La2S3 in Pnma, (010) surface, 6.1 Å film
functional: revPBE+D3
ionization energy: 4.70 eV

H1 In1 O2 in No. 31, (100)-oriented surface, 13.3 Å thick layer
functional: PBE
ionization energy: 6.44 eV

alpha-HGaO2 in No. 62, (010)-oriented surface, 4.5 Å thick layer
functional: LDA
ionization energy: 8.75 eV

In1 O4 Sc1 Zn1 in No. 160, (11-20)-oriented surface, 5.1 Å thick layer
functional: r2SCAN
ionization energy: 5.59 eV

Ba3 Ga1 N3 in No. 176, (0001)-oriented surface, 8.5 Å thick layer
functional: LAK
ionization energy: 3.02 eV

O5 Ta2 in No. 59, (010)-oriented surface, 13.1 Å thick layer
functional: HSE06@PBE
ionization energy: 6.83 eV

ZrSiC2 in R3m, (11-20) surface, 9.9 Å film
functional: LDA
ionization energy: 3.89 eV

c-BN, (110)-oriented surface, 7.7 Å thick layer
functional: PBE
ionization energy: 6.59 eV

Ga1 S1, atomically thin sheet
functional: HSE03
ionization energy: 6.67 eV

Ag1 Al1 Cl4 in No. 12, atomically thin sheet, 1L nanosheet
functional: HSE06@PBE
ionization energy: 7.58 eV

Ba1 Cl2, (001) slab, thickness ≈ 9 Å, I substituted for the outermost Cl
functional: HSE06
ionization energy: 7.28 eV

Bi2Te3, sheet
functional: HSEsol
ionization energy: 5.87 eV

galena (PbS) in Fm-3m, (001) surface, 5.9 Å film
functional: vdW-DF-C09
ionization energy: 4.59 eV
measured: PbS (Fm-3m): ionisation energy 5 eV (photoemission threshold)

GeH in P-3m1, sheet, 3 layers
functional: MS2
ionization energy: 5.09 eV

C1 O4 Si1 in No. 20, (110)-oriented surface, 4.4 Å thick layer
functional: PBE0@PBE
ionization energy: 10.37 eV

La1 O1 S1 in No. 64, (110)-oriented surface, 8.0 Å thick layer
functional: BLYP+D3(BJ)
ionization energy: 3.30 eV

WMoS2Se2, sheet, under +2.25% of biaxial strain in its plane
functional: LDA
ionization energy: 5.72 eV

Cu3 In1 O2 in No. 166, (0001)-oriented surface, 6.5 Å thick layer
functional: PBE
ionization energy: 4.67 eV

Ga2 In1 P3 in No. 186, (10-10)-oriented surface, 6.8 Å thick layer
functional: PBEsol
ionization energy: 5.13 eV

Cl6 Sn1 Tl2 in No. 225, (111)-oriented surface, 11.9 Å thick layer
functional: RPBE
ionization energy: 7.29 eV

rock-salt PbTe, (001)-oriented surface, 9.7 Å thick layer
functional: WC
ionization energy: 4.63 eV
measured: PbTe (Fm-3m): ionisation energy 5 eV (sum of gap and electron affinity)

β-Ga2O3 in No. 12, (100)-oriented surface, 6.0 Å thick layer
functional: HSE06@PBE
ionization energy: 8.41 eV

F4 Na1 Y1, (11-20) slab, slab thickness ca. 8 Å, Miller indices {110} referred to the underlying cubic lattice
functional: PBE
ionization energy: 7.35 eV

cubic SrF2 in Fm-3m, (110) surface, 14.3 Å film
functional: PBEsol
ionization energy: 6.50 eV
measured: SrF2 (Fm-3m): ionisation energy 10.96 eV (printed as work function, Fermi energy plus half the gap)

ordered GeSe0.75S0.25, atomically thin sheet
functional: PBE
ionization energy: 4.58 eV

ordered GaP0.5As0.5 in No. 156, (11-20)-oriented surface, 7.8 Å thick layer
functional: PBE+D3(BJ)
ionization energy: 5.28 eV

SnSi2Ge3 in P3m1, (11-20) surface, 6.1 Å film, hydrogen-capped
functional: PBEsol
ionization energy: 4.67 eV

P2 S6 Sn1 in No. 146, atomically thin sheet, 2 monolayers
functional: HSE06@PBE
ionization energy: 6.86 eV

N2 Sc1 Y1 in No. 12, (010)-oriented surface, 8.3 Å thick layer
functional: r2SCAN
ionization energy: 2.99 eV

ordered GaSe0.75S0.25, Se_Ga^{×} center (site 4 of 4) in a sheet, 32-atom simulation cell
functional: HSE06@PBE
remark: doubtful
ionization energy: 5.79 eV

HfTiO4 in Pc, (010) surface, 14.8 Å film
functional: r2SCAN
ionization energy: 7.64 eV

O2 Pb1 Sn1 in No. 11, atomically thin sheet, 1L nanosheet
functional: r²SCAN+rVV10
ionization energy: 4.90 eV